DFT results

Task: estimate the HISS result for the (010) surface of Pd6ZnIn5 [C2/m] (13.7 Å film) (remark: doubtful: the k-mesh, or the interpolation on it, may be too coarse).
Answer: electronic density of states near the Fermi level (within about 0.2 eV) 0.320 states/eV per atom

Q: What does AK13 give for a Ta_{W} center (site 1 of 2) in Mn3WO6 [R-3] (1 in 4) (remark: not the ground state)?
A: The total magnetic moment per cell is 59 μB and the maximum site-projected spin moment is 4.553 μB.

Task: estimate the PBEsol+SOC result for WCo [R-3m].
Answer: electronic density of states near the Fermi level (within about 0.2 eV) 1.150 states/eV per atom, maximum site-projected spin moment 0.684 μB and largest absolute orbital contribution to an atom's magnetic moment 0.060 μB

Task: estimate the SCAN0 result for a Co_{Nb} center in Nb2O5 [C2/m] (12.5% Co).
Answer: calculated HOMO-LUMO gap 2.655 eV, total magnetic moment per cell 4 μB and maximum site-projected spin moment 2.656 μB